{"compound": "interstitial Ga near the interface of amorphous SiO2 on amorphous InGaZnO4 (model 2)", "system": "2.3 Å into the amorphous SiO2 from interface 2, bonded to 4 O at charge +3, bonded to 1 O at charge +1", "method": "TASK", "remark": "one site in one model; not converged with the cell's size; its depth differs with its charge; the same calculation in HSE06 missed its lab check", "thermodynamic charge-state transition energy (+3/+1) measured from the valence band top of amorphous InGaZnO4 [eV]": 1.52}
{"compound": "O vacancy with 2 N in place of 2 O beside it near the interface of amorphous Al2O3 on amorphous InGaZnO4", "system": "at a depth of 5.1 Å in amorphous Al2O3 from interface 1", "method": "hybrid DFT (HSE06)", "remark": "one site in one model; the defect moves or rebonds away from this site; an unsure charge correction; this method missed its lab check", "thermodynamic charge-state transition energy (+6/+5) measured from the valence band top of amorphous InGaZnO4 [eV]": 1.14}